Calculated properties

formula & symmetry & system & functional & remark & classical barrier for hole capture at charge state +1 (configuration-coordinate diagram) [eV] & Marcus barrier for hole capture in charge state +1 [eV] \\
\hline
monoclinic HfO2 & P21/c & W on Hf's site, net spin 0 μB at charge +2 and 1 μB at charge +1 & HSE06 hybrid DFT & the host also self-traps holes; such barriers missed their lab check, and real ones can be far lower & 1.14 & 0.96 \\